First-principles data

dissociation of adsorbed CH3CH2CH2CH into adsorbed CH3CH2CH2C and adsorbed H on the Ru/Si-terminated (110) surface of CsCl-type RuSi
functional: rev-vdW-DF2
remark: this method missed its lab check
activation barrier relative to the adsorbed reactant: 0.17 eV

gas-phase dissociative electron attachment e⁻ + AlF3(PMe3) → AlF2(PMe3) + F⁻
functional: r2SCAN-D4//ωB97X-D3(BJ)
remark: not checked against measurements
thermochemical onset at 0 K: 3.65 eV

non-crystalline SiO2 with 4.1 surface OH groups per square nanometer, reaction C2H5O* + H2 → EtOH + H* at a full inhibitor layer of ethanol (bound by EtOH + OH* → C2H5O* + H2O; 3.4 per nm²), in-plane cell area 1.45 nm², pressure of the gas 10 Pa
functional: transition-state theory on HSE06-D3(BJ)//r2SCAN+rVV10
remark: r2SCAN+rVV10 missed its lab check on layers' densities and losses; one patch of a glass that a learned potential made; the saddle covers only part of the step; the slab has a lower form
log10 of the site-normalized net reaction rate in s⁻¹ at 150 °C, with competing channels neglected: -23.2
log10 of the site-normalized net reaction rate in s⁻¹ at 250 °C, with competing channels neglected: -18.2
log10 of the site-normalized net reaction rate in s⁻¹ at 350 °C, with competing channels neglected: -14.8
log10 of the site-normalized net reaction rate in s⁻¹ at 450 °C, with competing channels neglected: -12.4

bare Mo(110), reaction C5HF6O2* + H2 → Hhfac + H* at a full inhibitor layer of hexafluoroacetylacetone (enol) (bound by Hhfac → C5HO2F6* + ½ H2; 2.6 per nm²), 1.54 nm² cell, gas at 10 Pa
functional: transition-state theory on rev-vdW-DF2//r2SCAN+rVV10
remark: r2SCAN+rVV10 missed its lab check on layers' densities and losses; the loss may only thin the layer
log10 of the site-normalized net reaction rate in s⁻¹ at 150 °C, with competing channels neglected: -24.8
log10 of the site-normalized net reaction rate in s⁻¹ at 250 °C, with competing channels neglected: -16.2
log10 of the site-normalized net reaction rate in s⁻¹ at 350 °C, with competing channels neglected: -11.5
log10 of the site-normalized net reaction rate in s⁻¹ at 450 °C, with competing channels neglected: -8.5